DFT results

RhRuMnHf (space group #216) / DFT (PBEsol) / elastic constant C12 160.0 GPa / elastic constant C44 95.15 GPa / largest spin moment on one atom 3.583 μB / Poisson's ratio (Hill average) 0.324 / longitudinal speed of sound in a polycrystal 5.065 km/s / transverse speed of sound in a polycrystal 2.587 km/s
Al4Ir5Ta (space group #123) / PET-OMAD-S (machine-learned potential) / bulk modulus 240 GPa
AlIrTa (space group #74) / DFT (PBEsol) / bulk modulus 244 GPa
FePt2Ni (space group P4/mmm) / DFT-LDA / volume 12.9 Å³/atom